Simulation summary

Pd4S in P-421c / r²SCAN / interband ε2 (0.5 eV) 73 / interband ε2 (0.75 eV) 47 / interband ε2 (1 eV) 39 / interband ε2 (1.25 eV) 28 / interband ε2 (1.5 eV) 21 / interband ε2 (2 eV) 15
Heusler Ir2MnAl in Fm-3m, #225 / r²SCAN / interband ε2 (3 eV) 20 / interband ε2 (5 eV) 11
LaPt3As in I4mm / r²SCAN / interband ε2 (0.5 eV) 32 / interband ε2 (0.75 eV) 41 / interband ε2 (1 eV) 39 / interband ε2 (1.25 eV) 30 / interband ε2 (1.5 eV) 23 / interband ε2 (2 eV) 9.6
Ni6GaAl5 in Cmmm, #65 / r²SCAN / interband ε2 (3 eV) 12 / interband ε2 (5 eV) 8.3
Ca2Pd2Al3 in C2/m, #12 / r²SCAN / interband ε2 (0.5 eV) 57 / interband ε2 (0.75 eV) 42 / interband ε2 (1 eV) 32 / interband ε2 (1.25 eV) 21 / interband ε2 (1.5 eV) 16 / interband ε2 (2 eV) 12
SrTiGe3 in P63/mmc, #194 / r²SCAN / interband ε2 (3 eV) 18 / interband ε2 (5 eV) 7.2
Sr4MgIn in P4/mmm, #123 / r²SCAN / interband ε2 (0.5 eV) 76 / interband ε2 (0.75 eV) 39 / interband ε2 (1 eV) 29 / interband ε2 (1.25 eV) 18 / interband ε2 (1.5 eV) 12 / interband ε2 (2 eV) 5.5
Sr4AlBi4 in P42/nmc, #137 / r2SCAN+rVV10 / interband ε2 (0.5 eV) 20 / interband ε2 (0.75 eV) 8.5 / interband ε2 (1 eV) 6.1 / interband ε2 (1.25 eV) 2.3 / interband ε2 (1.5 eV) 3.1 / interband ε2 (2 eV) 5.2
BaNd2Mn2O7 in I4/mmm, #139 / r2SCAN+U / interband ε2 (3 eV) 0.76 / interband ε2 (5 eV) 1.1
Mg2TlIn in R-3m, #166 / r²SCAN / interband ε2 (0.5 eV) 52 / interband ε2 (0.75 eV) 44 / interband ε2 (1 eV) 31 / interband ε2 (1.25 eV) 32 / interband ε2 (1.5 eV) 30 / interband ε2 (2 eV) 18
Y6Sb5S in C2/m, #12 / r2SCAN+rVV10 / interband ε2 (0.5 eV) 2.1 / interband ε2 (0.75 eV) 0.59 / interband ε2 (1 eV) 1.7 / interband ε2 (1.25 eV) 7.1 / interband ε2 (1.5 eV) 8.0 / interband ε2 (2 eV) 11
Pd3Pt4Sb in I4/mmm, #139 / r²SCAN / interband ε2 (0.5 eV) 116 / interband ε2 (0.75 eV) 84 / interband ε2 (1 eV) 75 / interband ε2 (1.25 eV) 55 / interband ε2 (1.5 eV) 38 / interband ε2 (2 eV) 23
Ca3LaS4 in Cmmm, #65 / r²SCAN / interband ε2 (0.5 eV) 0.07 / interband ε2 (0.75 eV) 0.15 / interband ε2 (1 eV) 1.4 / interband ε2 (1.25 eV) 0.74 / interband ε2 (1.5 eV) 0.39 / interband ε2 (2 eV) 0.82
Ga8Ge in Fmmm / r²SCAN / interband ε2 (3 eV) 8.5 / interband ε2 (5 eV) 1.4
BaAl in R-3m, #166 / r2SCAN+rVV10 / interband ε2 (0.5 eV) 34 / interband ε2 (0.75 eV) 23 / interband ε2 (1 eV) 18 / interband ε2 (1.25 eV) 20 / interband ε2 (1.5 eV) 14 / interband ε2 (2 eV) 13
ZnIn2Ga6 in P2/m, #10 / r²SCAN / interband ε2 (3 eV) 8.8 / interband ε2 (5 eV) 1.6
Pd9CuIn2 in P4/mmm, #123 / r²SCAN / interband ε2 (3 eV) 10 / interband ε2 (5 eV) 5.9
Co2PtSe6 in C2/m, #12 / r2SCAN+rVV10 / interband ε2 (3 eV) 11 / interband ε2 (5 eV) 5.1
ScZnIn2 in Ama2, #40 / r²SCAN / interband ε2 (0.5 eV) 50 / interband ε2 (0.75 eV) 43 / interband ε2 (1 eV) 56 / interband ε2 (1.25 eV) 50 / interband ε2 (1.5 eV) 39 / interband ε2 (2 eV) 29
HgSbAs in P3m1, #156 / r2SCAN+rVV10 / interband ε2 (0.5 eV) 43 / interband ε2 (0.75 eV) 27 / interband ε2 (1 eV) 22 / interband ε2 (1.25 eV) 25 / interband ε2 (1.5 eV) 31 / interband ε2 (2 eV) 45
Hf2NiGa3 in Cm, #8 / r²SCAN / interband ε2 (0.5 eV) 63 / interband ε2 (0.75 eV) 41 / interband ε2 (1 eV) 35 / interband ε2 (1.25 eV) 24 / interband ε2 (1.5 eV) 21 / interband ε2 (2 eV) 17
Sr2MgAg3Zn4 in P-4m2, #115 / r²SCAN / interband ε2 (0.5 eV) 85 / interband ε2 (0.75 eV) 46 / interband ε2 (1 eV) 33 / interband ε2 (1.25 eV) 28 / interband ε2 (1.5 eV) 19 / interband ε2 (2 eV) 8.3
La2W3Si4 in P21/c, #14 / r²SCAN / interband ε2 (3 eV) 17 / interband ε2 (5 eV) 11
Pd5Pt4Ag in P4/mmm, #123 / r²SCAN / interband ε2 (3 eV) 11 / interband ε2 (5 eV) 4.3